1. gas-phase TiH₃I···BH₃ adduct formed prior to ligand exchange to TiH₄ and BH₂I, spin-zero state: ωB97X-D3(BJ) r(Ti–I) of the scissile bond 2.52 Å, bond order (Mayer) of the Ti–I bond broken on going from reactants to products 1.22, r(B–H) of the scissile bond 1.27 Å, bond order (Mayer) of the B–H bond broken on going from reactants to products 0.67, separation of the titanium and hydrogen atoms between which the reaction forms a bond 1.91 Å, Ti–H Mayer BO (bond made in the reaction) 0.30
2. gaseous Ru(CNMe), name: (methyl isocyanide)ruthenium: binary-encounter-Bethe (BEB) theory on G0W0 levels//ωB97X-D3(BJ) (remark: not checked against measurements) total ionization cross section at an incident electron energy of 8 eV 1.09 Å², total ionization cross section at an incident electron energy of 10 eV 2.79 Å², total ionization cross section at an incident electron energy of 12 eV 4.27 Å², total ionization cross section at an incident electron energy of 15 eV 6.55 Å², total ionization cross section at an incident electron energy of 20 eV 9.85 Å², total ionization cross section at an incident electron energy of 30 eV 13.9 Å²
3. a single V adatom on bare Si(100), with buckled dimers (p(2×2)): transition-state theory on r2SCAN+rVV10 (remark: this method missed its lab check on barriers; a lower route may have been missed; the adatom is metastable, as it's lower once it enters or rearranges the surface; it lies within the top layers, so is no ordinary adatom; assumes that the spin changes freely along the path; functionals disagree on its spin) single-path hopping rate in the most favourable direction at 25 °C 8.9e-05 s⁻¹, single-path hopping rate in the most favourable direction at 100 °C 0.25 s⁻¹, single-path hopping rate in the most favourable direction at 250 °C 2200 s⁻¹, single-path hopping rate in the most favourable direction at 400 °C 340000 s⁻¹
4. Ag_3 adsorbed on the (2×1) O/Mo(110) surface with 0.50 ML O in triply coordinated sites, lowest-energy isomer identified, without surface reaction: PBEsol (remark: the same calculation in r2SCAN+rVV10 missed its lab check) cluster binding energy per atom vs. separated adatoms on the surface (positive = bound) 0.20 eV, E_form per atom (vs. bulk metal) 0.55 eV, E_bind per atom, free-atom reference (positive = stable) 2.54 eV
5. reaction Ru(cymene)(tmm)* → Ru(cymene)* + tmm* on Ru(0001) precovered with 5.0 O per nm², 1.59 nm² cell, cymene: p-cymene, tmm: trimethylenemethane: r2SCAN+rVV10//rev-vdW-DF2 (remark: the same calculation in rev-vdW-DF2 missed its lab check on clean surfaces' barriers; the path may rise further; any barrier to entering the layer is left out; only an estimate, as no saddle converged) apparent activation energy relative to the gas-phase reactant -0.44 eV
6. (0001) face of bare cobalt, ordered monolayer of the thiol C11H22S (R-SH → RS* + ½ H2, R = undec-10-enyl), grafting density 4.76 molecules/nm², 1 per simulation cell: r2SCAN+rVV10 on rev-vdW-DF2 geometries (remark: not checked against measurements) reaction energy per molecule relative to the uncoated surface and gas-phase molecules (negative = favorable) -2.54 eV, work function Φ of the uncoated substrate 5.09 eV
7. bare W(110), F atom (bonded to C; one of 3 alike) of intact adsorbed hexafluorobutadiene, coverage 0.88 per nm²: r2SCAN ΔSCF on r2SCAN+rVV10 geometries (remark: not checked against measurements; at best metastable, as a reacted form is lower) ΔEB(F 1s) + Φ(adsorbate-free surface), relative to the average over 3 F bonded to C in gaseous C₄F₆ -3.62 eV, initial-state part of the F 1s shift (relative to F bonded to C in gaseous C4F6, a mean over 3 such atoms, after adding the adsorbate-free surface's work function) -0.89 eV, final-state (screening) part of the F 1s shift (relative to F bonded to C in gaseous C4F6, a mean over 3 such atoms, after adding the adsorbate-free surface's work function) -2.73 eV
8. free-standing α-PbO₂-type (Pbcn) TiO₂(100) slab with 6 cation layers, planes indexed using lattice constants 4.5, 5.5, 4.9 Å, after adsorption of 1 H₂O on each face of the 27 Å² cell: r2SCAN+rVV10 (remark: not checked against measurements) layer-resolved ECoN averaged over both slab faces, cation layer 1 from the surface 4.9, layer-resolved ECoN averaged over both slab faces, cation layer 2 from the surface 5.7, layer-resolved ECoN averaged over both slab faces, cation layer 3 from the surface 5.6
9. baddeleyite (ZrO₂), Pt_Zr center, charge +1, spin 1/2, about C1 symmetry, nucleus: O with 1 Pt at 1.96 Å and 2 Zr at 2.06 to 2.18 Å, 2.71 Å from the atom with the most spin: r2SCAN on HSE06 geometries (remark: in a test radical the isotropic part was over 25% off the all-electron value) ¹⁷O isotropic hyperfine coupling constant -5.70 MHz, anisotropic ¹⁷O hyperfine coupling constant b (A∥ = a + 2b) -6.96 MHz
10. wurtzite GaN [P63mc], Cd on Ga's site next to interstitial Be, charge +1, C1 but nearly Cs symmetry, local vibrational mode: the 2nd highest of 7: r²SCAN mode frequency (harmonic) 824 cm-1
11. α-cristobalite SiO2(101) with 4.9 single silanols per nm², band of the bend of OH bonded to Si (mixed with the Si-O stretch of OH bonded to Si; motion of the slab's own bonds; the higher in wavenumber of 2 such; one mode per cell) at the reacting site after the step O-HfCl3* + iPrOH → O-HfCl2(OiPr)* + HCl (earlier: HfCl4 binds at O-H and loses Cl as HCl), 1.6 nm² cell: r2SCAN+rVV10 (remark: the product may have lower forms) portion of the band attributable to the stated motion 51 %
12. non-crystalline Ga-Zn oxide of metal composition Ga:Zn = 1:1, mean spectrum of 8 random O atoms, sample 5, generated by quenching, no defect introduced, smeared by 1 eV, energy axis anchored to the peak position measured for ZnO: r2SCAN with a full core hole (remark: such values missed their lab check; a learned potential made the glass) rising-edge energy at 0.25 Mb in the O K-edge absorption spectrum 532.46 eV, O K-edge XAS intensity-weighted average energy (IWAE, 528–548 eV) 538.77 eV, energy of the sole O K-edge XANES peak 535.3 eV
13. cubic NiAl [Pm-3m, no. 221], vacancy-assisted Be migration, substituting for Al, as a complex with a vacant Al site: r²SCAN (remark: in the lowest pair an atom of Ni has filled the Al vacancy and left its own site empty) QTAIM charge of Be in the ground-state configuration 1.44 e, μ(Be) in the lowest-energy state 0 μ_B, relaxation volume Ω_rel of the lowest-energy state -11.7 Å^3, shortest Be-Ni distance in the lowest-energy state 2.33 Å, shortest Be-Al distance in the lowest-energy state 2.84 Å
14. amorphous InGaZnO₄ with a surface OH density of 6.9 nm⁻², surface Ga atom (bonded to 3 O, and to N of the adsorbate; 1.2 Å below the adsorbate-free surface's top heavy atom) beside the adsorbed product of the step O-Ti(NMe2)3* + H2O → O-Ti(NMe2)2(OH)* + HNMe2 (earlier: Ti(NMe2)4 binds at O-H and loses NMe2 as HNMe2), coverage 0.86 × 10¹⁴ cm⁻²: r2SCAN+rVV10 (remark: one small patch, and a learned potential made the glass; the surface is metastable, as it has a lower form; the product may have lower forms) d_min(Ga–O) 1.83 Å, longest Ga–O bond 1.90 Å, surface–adsorbate Ga–N bond length 1.95 Å
15. surface reaction Al(CH₃)₂Cl₂_ads → Al(CH₃)₂Cl_ads + Cl_ads on RuAl(110), Al/Ru termination: optB88-vdW//rev-vdW-DF2 (remark: the same calculation in rev-vdW-DF2 missed its lab check; a bond is so stretched that an adsorbate may be little more than its pieces; no saddle was found on the path; further bonds break past the saddle; the top lies below the separated reactants or products) barrier along the proposed path, relative to the adsorbed reactant -0.08 eV
16. hydroxylated (0001) face of La₂O₃ in the hexagonal phase with an areal density of 10.0 OH per nm², band of the O-H stretch of weakly hydrogen-bonded OH bonded to three La (the lower in wavenumber of 2 such; one mode per cell) at the reacting site before the step O-H* + HfCl4 → O-HfCl3* + HCl, lateral cell size 1.2 nm²: PBEsol (remark: one of several forms of this termination) d_avg of the bonds involved in the stretching mode 0.983 Å
17. c-BAs, La_B-V_B, minimum-energy geometry along the jump path: PBEsol (remark: not checked against measurements) defect relaxation volume in charge state -3 at EF = E_VBM 25.4 Å^3, defect relaxation volume in charge state -3 at EF = E_CBM 28.8 Å^3
18. CuAu-type InGaAs₂, Be_Ga-Hᵢ, In and Ga in alternate (001) planes (the real alloy is mostly random), charge 0, atom: As with 1 H at 1.53 Å, 1 Ga at 2.47 Å and 2 In at 2.64 Å, 1.5 Å from the defect: PBEsol ΔSCF on r2SCAN geometries (remark: such values missed their lab check; one k-point can split like atoms by about 0.3 eV) change in arsenic 3d binding energy from its perfect-crystal value 0.43 eV
19. the transition state of the gas-phase protolysis InCp + CH3C(O)OH → In(CH3C(O)O) + CpH, singlet path: ωB97X-D3(BJ) breaking In–C bond length 2.87 Å, Mayer bond order for the In-C bond being cleaved 0.62, breaking H–O bond length 1.26 Å, Mayer bond order for the H-O bond being cleaved 0.42, length of the developing indium–oxygen bond 2.37 Å, Mayer bond order between the bond-forming In and O atoms 0.32
20. cubic PtAl₂ [Fm-3m, no. 225], Pᵢ center, most stable site, P replaces Pt and kicks it off its lattice site, P bonded to 8 Al, displaced Pt off-lattice, P from PH₃ releasing H₂: RPBE on rescaled r2SCAN geometries (remark: not checked against measurements; the lowest interstitial has a host atom off its site, which may take a high barrier to reach; in the undisturbed crystal it would dissolve less, bind to vacancies much more strongly and perhaps move faster) heat of solution without zero-point correction 0.33 eV, E_sol incl. r2SCAN ZPE 0.14 eV
21. amorphous In-Ga oxide (In:Ga = 1:2), In atom (bonded to 5 O; 2.91 Å from the defect) at an O vacancy (charge +2; the missing O was bonded to 2 In and 1 Ga; nearest metals Ga at 2.2 Å, In at 2.5 Å, Ga at 2.5 Å, In at 2.9 Å and In at 3.5 Å): r²SCAN (remark: not checked against measurements; a learned potential made the glass; without the cell's charged background, about 0.2 eV higher per unit of positive charge; with the core hole its sign may differ) initial-state contribution to the In 1s binding energy shift from the average over In atoms in the defect-free film 0.28 eV, initial-state ΔBE(In 1s) vs. the same atom without the defect 0.40 eV
22. SrZrO₃-based perovskite alloy with 1 Ga on the Zr sublattice and 1 F on the O sublattice per 8 formula units, most stable of the configurations tested, unstressed, P1 space group: r2SCAN+rVV10 (remark: not checked against measurements) effective number of neighbours coordinating zirconium 6, maximum displacement d_max of Zr from its ideal site 0.13 Å, mean Ga–X distance (X = bonded atom) 2.004 Å, shortest Ga bond length 1.929 Å, effective number of neighbours coordinating gallium 5.7, maximum displacement d_max of Ga from its ideal site 0.13 Å
23. cleavage of Si₃H₈* into SiH₃SiH₂SiH₂* + H* on a tetragonal MoSi₂(112) slab terminated by Si and pre-covered by 1.8 C₆H₆ per nm², simulation cell of 1.65 nm² in the surface plane: harmonic transition-state theory on r2SCAN+rVV10//rev-vdW-DF2 (remark: the same calculation in rev-vdW-DF2 missed its lab check on clean surfaces' barriers) log10 of the forward rate coefficient in s⁻¹ at 200 °C 4.3, log10 of the forward rate coefficient in s⁻¹ at 300 °C 5.6, log10 of the forward rate coefficient in s⁻¹ at 400 °C 6.5
24. Ru2Al3 [I4/mmm], B trapped at a vacancy of Al, the lowest of the inequivalent Al sites, B next to 4 Ru and 1 Al, including the vacancy's formation, B taken from α-rhombohedral B, removed Al referred to the pure element: RPBE on rescaled r2SCAN geometries (remark: not checked against measurements) heat of solution without zero-point correction 1.15 eV